First-principles data

| compound | symmetry | method | result |
|---|---|---|---|
| tetragonal CaLaPd5Sb2 | P4/mmm | r²SCAN | average Bader volume of Ca 12.3 Å3; average Bader volume of La 23.5 Å3; average Bader volume of Pd 20.8 Å3; average Bader volume of Sb 23.0 Å3 |
| monoclinic Ca2W2N5 | C2/m | r²SCAN | average Bader volume of Ca 12.9 Å3; average Bader volume of W 11.9 Å3; average Bader volume of N 16.3 Å3 |
| tetragonal Ag6TaVS8 | P-4m2 | r²SCAN+rVV10 | average Bader volume of Ag 22.7 Å3; average Bader volume of Ta 13.7 Å3; average Bader volume of V 9.7 Å3; average Bader volume of S 30.2 Å3 |
| monoclinic MnNbO4 | Pm | r²SCAN+U | average Bader volume of Mn 8.5 Å3; average Bader volume of Nb 9.1 Å3; average Bader volume of O 13.2 Å3 |
| LiCrSnCl6 | P-31c | r²SCAN+U | average Bader volume of Li 3.6 Å3; average Bader volume of Cr 9.2 Å3; average Bader volume of Sn 22.4 Å3; average Bader volume of Cl 29.4 Å3 |
| rhombohedral KTbIn2Cl6 | R3 | r²SCAN+rVV10 | average Bader volume of K 20.9 Å3; average Bader volume of Tb 15.6 Å3; average Bader volume of In 33.8 Å3; average Bader volume of Cl 33.7 Å3 |
| TlCuAsSe3 | P21/m | r²SCAN+rVV10 | average Bader volume of Tl 28.7 Å3; average Bader volume of Cu 12.7 Å3; average Bader volume of As 16.7 Å3; average Bader volume of Se 28.2 Å3 |
| C4H10I3NZr | P-1 | r²SCAN+rVV10 | average Bader volume of N 12.6 Å3; average Bader volume of H 7.0 Å3; average Bader volume of Zr 14.0 Å3; average Bader volume of C 9.0 Å3; average Bader volume of I 47.3 Å3 |
| CaY2Ir2 | P4/mbm | r²SCAN | average Bader volume of Ca 15.4 Å3; average Bader volume of Y 15.9 Å3; average Bader volume of Ir 33.3 Å3 |
| rhombohedral PdPt4Zn2 | R-3m | r²SCAN | average Bader volume of Pd 14.8 Å3; average Bader volume of Pt 16.8 Å3; average Bader volume of Zn 10.4 Å3 |
| orthorhombic Ca3Zn3Ga8 | Immm | r²SCAN | average Bader volume of Ca 13.8 Å3; average Bader volume of Zn 17.6 Å3; average Bader volume of Ga 21.1 Å3 |
| trigonal HfZrSnC | P-3m1 | r²SCAN | average Bader volume of Hf 13.9 Å3; average Bader volume of Zr 14.1 Å3; average Bader volume of Sn 28.1 Å3; average Bader volume of C 14.6 Å3 |
| triclinic C9H9Br3 | P-1 | r²SCAN+rVV10 | average Bader volume of C 9.7 Å3; average Bader volume of H 6.4 Å3; average Bader volume of Br 32.3 Å3 |
| tetragonal Cu2IrIn | P4/mmm | r²SCAN | average Bader volume of Cu 11.9 Å3; average Bader volume of Ir 19.2 Å3; average Bader volume of In 14.2 Å3 |
| monoclinic Au3GeSb | C2/m | r²SCAN | average Bader volume of Au 22.5 Å3; average Bader volume of Ge 17.1 Å3; average Bader volume of Sb 23.6 Å3 |
| LaFeN3 | P-1 | r²SCAN | average Bader volume of La 19.1 Å3; average Bader volume of Fe 10.4 Å3; average Bader volume of N 12.2 Å3 |
| monoclinic Ca2CuSi2 | C2/m | r²SCAN | average Bader volume of Ca 14.0 Å3; average Bader volume of Cu 18.5 Å3; average Bader volume of Si 27.7 Å3 |
| trigonal NaBiHgCl6 | P-31c | r²SCAN+rVV10 | average Bader volume of Na 9.5 Å3; average Bader volume of Bi 20.2 Å3; average Bader volume of Hg 19.6 Å3; average Bader volume of Cl 32.3 Å3 |
| Co2Ni9Ga | P4/mmm | r²SCAN | average Bader volume of Co 10.3 Å3; average Bader volume of Ni 10.9 Å3; average Bader volume of Ga 10.9 Å3 |
| orthorhombic MoO(PO4) | Pnma | r²SCAN+U | average Bader volume of Mo 9.8 Å3; average Bader volume of P 2.7 Å3; average Bader volume of O 15.4 Å3 |
| trigonal ScHf2N3 | P-3m1 | r²SCAN | average Bader volume of Sc 8.9 Å3; average Bader volume of Hf 11.0 Å3; average Bader volume of N 12.7 Å3 |
| tetragonal ScMnRhSi2 | I-4m2 | r²SCAN | average Bader volume of Sc 11.4 Å3; average Bader volume of Mn 11.9 Å3; average Bader volume of Rh 19.8 Å3; average Bader volume of Si 16.9 Å3 |
| orthorhombic Sn4Te3S | Pmn2_1 | r²SCAN+rVV10 | average Bader volume of Sn 25.9 Å3; average Bader volume of Te 37.6 Å3; average Bader volume of S 29.9 Å3 |
| tetragonal PrOsPO | P4/nmm | r²SCAN | average Bader volume of Pr 18.0 Å3; average Bader volume of Os 18.7 Å3; average Bader volume of P 18.6 Å3; average Bader volume of O 13.4 Å3 |